Simulation summary

- AlTe (space group R-3m): r2SCAN+D3(BJ) relative energy E_rel (reference: R3m structure) 1.87 meV atom⁻¹
- r-boron monosulfide: mBEEF (remark: doubtful: it includes the strain energy of another functional's geometry) relative energy E_rel (reference: R3m structure) -5.11 meV atom⁻¹
- GaAlP2 (space group I-42d): PET-OMat-S (machine-learned potential) relative energy E_rel (reference: R3m structure) 0.23 meV atom⁻¹
- ordered Cd0.5Zn0.5Te (space group P-4m2): TM relative energy E_rel (reference: R3m structure) -9.27 meV atom⁻¹